Calculated properties

ordered Zn0.5Cd0.5SiO3 in Cm; PET-OMat-S (machine-learned potential); average volume per atom: 10 Å³/atom
zinc-blende GaSb; LAK; calculated bandgap: 0.2 eV [measured: band gap 0.73 eV (zinc blende, 300 K, direct)]
PdPt3GeSi3 in Pm, +3% biaxial strain in the (010) plane; PBEsol; density of states N(E) averaged over approximately EF ± 0.2 eV: 0.268 states/eV per atom; strain energy: 16.10 meV per atom; average in-plane stress (tensile positive): 5.328 GPa
TlI, sheet; r2SCAN+rVV10; lattice parameter a: 4.908 angstrom; mean nearest-neighbour distance: 3.278 angstrom; d_min(Tl–first shell): 3.278 angstrom; distance from thallium to the furthest atom in its first coordination sphere: 3.480 angstrom
V3MoO8 in Cm, at 6 GPa; MACE-MPA-0 (machine-learned potential); average volume per atom: 12 Å³/atom
TaNb2VC2 in Cm; WC; density of states N(E) averaged over approximately EF ± 0.2 eV: 0.384 states/eV per atom
CoNiSi4 in R-3m; PBEsol; average volume per atom: 13 Å³/atom
AlLi2 in Cmcm; PBE; calculated density: 1.377 g cm⁻³; mean nearest-neighbour distance: 2.706 angstrom; lattice parameter a: 4.600 angstrom; lattice parameter b: 9.611 angstrom; c lattice constant: 4.458 angstrom; avg. NN distance at the Al site (14 neighbors): 2.949 angstrom
RhGd3GeSi in Pnma; PBE+U; largest local spin magnetic moment μ_spin: 6.960 μ_B
SrCaO2 in P-6m2, +2% uniaxial strain along [1-100]; GLLB-SC (remark: doubtful); effective mass of electrons: 0.42 m₀
ordered Al0.2Sc0.8N in I4/m, +0.75% uniaxial strain along [001]; PBEsol; lattice parameter a: 6.936 angstrom; c lattice constant: 4.462 angstrom; calculated density: 4.283 g cm⁻³; mean nearest-neighbour distance: 2.152 angstrom; d_min(Sc–first shell): 2.180 angstrom; distance from scandium to the furthest atom in its first coordination sphere: 2.261 angstrom
ordered W0.5Mo0.5N in Pmm2; PBE; distance from nitrogen to the furthest atom in its first coordination sphere: 2.236 angstrom